* Cu [Fm-3m], Ni solute: PBEsol on r2SCAN geometries (remark: the same calculation in r2SCAN missed its lab check on differences between solutes) activation energy for vacancy-mediated diffusion at equilibrium, referenced to the most stable site 2.43 eV
* Re [P63/mmc], Mo solute: PBEsol on r2SCAN geometries (remark: the same calculation in r2SCAN missed its lab check on differences between solutes) activation energy for vacancy-mediated diffusion at equilibrium, referenced to the most stable site 5.10 eV
* Mo [Im-3m], Cu solute: RPBE on r2SCAN geometries (remark: the same calculation in r2SCAN missed its lab check on differences between solutes) activation energy for vacancy-mediated diffusion at equilibrium, referenced to the most stable site 3.78 eV
* Nb [Im-3m], W solute: PBEsol on r2SCAN geometries (remark: the same calculation in r2SCAN missed its lab check on differences between solutes) activation energy for vacancy-mediated diffusion at equilibrium, referenced to the most stable site 4.20 eV
* Ir [Fm-3m], Co solute: RPBE on r2SCAN geometries (remark: the same calculation in r2SCAN missed its lab check on differences between solutes) activation energy for vacancy-mediated diffusion at equilibrium, referenced to the most stable site 3.72 eV
* Ta [Im-3m], Ni solute: RPBE on r2SCAN geometries (remark: the same calculation in r2SCAN missed its lab check on differences between solutes) activation energy for vacancy-mediated diffusion at equilibrium, referenced to the most stable site 3.85 eV
* Os [P63/mmc], W solute: DFT (r2SCAN) (remark: this method missed its lab check on differences between solutes) activation energy for vacancy-mediated diffusion at equilibrium, referenced to the most stable site 6.50 eV